Simulation summary

Calculations on a regular Si-O bond near the interface of orthorhombic Hf0.5Zr0.5O2(100) on amorphous SiO2 (0.6 Å into the amorphous SiO2 from interface 1, total charge 0, reaction: among the atoms of Si-O + H2O, a step that breaks Hf-O, Hf-O and O-H and forms Hf-O and O-H) with RPBE (remark: one path at one site in one model; a more direct path may be much lower; not checked against measurements) yield a transition-state energy relative to the isolated neutral site and gas-phase H2O of 1.51 eV.